Crystal & Case & Functional & Remark & Result \\
\hline
near-interface V_Ga for Si3N4 on polar-face Al0.25Ga0.75N & 0.7 Å into the Al0.25Ga0.75N from interface 1, the metal face, (0001), of Al0.25Ga0.75N against Si3N4, site bonded to 4 N & HSE06 & one site in one model; a metastable level; includes a wider rearrangement of the stack; this method missed its lab check & thermodynamic charge-state transition energy (+1/0) measured from the valence band top of amorphous Si3N4 1.98 eV; depth of the (+1/0) defect level below the conduction band edge of amorphous Si3N4 2.47 eV \\
near-interfacial Si_i defect in a SiO2/Si3N4 stack & depth 2.4 Å in a-Si3N4 from interface 1, q = +2: 2 N, 1 O and 1 Si neighbours, q = -2: 2 N and 1 Si neighbours & HISS & one site in one model; includes a wider rearrangement of the stack; the same calculation in HSE06 missed its lab check & thermodynamic charge-state transition energy (+2/+1) measured from the valence band top of amorphous Si3N4 1.23 eV \\
interstitial-type H defect near the boundary of non-crystalline Al2O3 on non-crystalline Si3N4 & 0.5 Å from interface 2 in a-Al2O3, bonded to 1 O for q = +1 and to 2 Al for q = -1 & TASK & one site in one model; a metastable level in HSE06; the H stays a proton, with its electrons on the stack's own atoms; its depth differs with its charge; the same calculation in HSE06 missed its lab check & thermodynamic charge-state transition energy (+1/0) measured from the valence band top of amorphous Si3N4 1.96 eV; thermodynamic charge-state transition energy (0/-1) measured from the valence band top of amorphous Si3N4 0.34 eV \\